At the PBE level, Sr2B6O11 in C2 shows a net moment of 0.00 μB per atom.
According to r²SCANh, Ra2SrTeF4 in P4/mmm, no. 123 has a calculated least direct gap of 3.30 eV, a density of 6.43 g/cm³ and an energy above competing phases of 28 meV/atom.
According to r²SCAN+rVV10, Al3V(OH)12 in P1, no. 1 (remark: the magnetic order is undecided) has a net moment of 0.07 μB per atom.
At the r2SCAN level, Y2Rh3PtSi4 in P4/nmm shows a density of 8.00 g/cm³, an energy above competing phases of 2 meV/atom, a cohesive energy of 6.09 eV/atom and a states at Fermi level of 0.39 per eV per atom.